r²SCAN+U+rVV10 gives trigonal Mn2CaI6 (No. 162) a gap slope with pressure of -78.7 meV/GPa, a calculated gap slope with log volume of 1.23 eV, a calculated least direct gap slope with log volume of 1.05 eV, a log moment slope with log volume of 0.02 and a hydrostatic bulk modulus of 15.6 GPa.

r²SCAN+U gives monoclinic TiFe2O4 (No. 15) a gap slope with pressure of -8.9 meV/GPa, a calculated gap slope with log volume of 1.42 eV, a calculated least direct gap slope with log volume of 1.16 eV, a log moment slope with log volume of 0.08 and a hydrostatic bulk modulus of 159 GPa. When TiFe2O4 (spinel, Fd-3m) is measured, the bulk modulus is 121 GPa.

DFT-r2SCAN predicts that cubic YCaBaSbO6 (No. 216) has a gap slope with pressure of 62.1 meV/GPa, a calculated gap slope with log volume of -9.14 eV, a calculated least direct gap slope with log volume of -9.14 eV and a hydrostatic bulk modulus of 147 GPa.

r²SCAN+rVV10 gives tetragonal Tl6SBr4 (No. 128) a gap slope with pressure of -152 meV/GPa, a calculated gap slope with log volume of 3.03 eV, a calculated least direct gap slope with log volume of 3.03 eV and a hydrostatic bulk modulus of 19.9 GPa.